- SrY2F8 in P4/mmm: r2SCAN meta-GGA electron effective mass in the ab plane 1.0 mₑ, electron effective mass along c 0.86 mₑ
- Rb2PtPo2 in Immm: r²SCAN+rVV10 a-axis electron effective mass 0.25 mₑ, electron m* (∥ b) 0.28 mₑ, electron effective mass along c 4.9 mₑ
- K2Er2PaS6 in C2/m: r²SCAN+rVV10 electron m* at 9° relative to [10−1] 1.2 mₑ, electron m* (∥ b) 1.4 mₑ, electron m* at 3° relative to [101] 1.5 mₑ
- Rb3IrF6 in C2/m: r2SCAN meta-GGA m_e* at 21° from the ab-plane normal 3.9 mₑ, electron m* (∥ b) 4.6 mₑ, electron effective mass along [10−1] 5.0 mₑ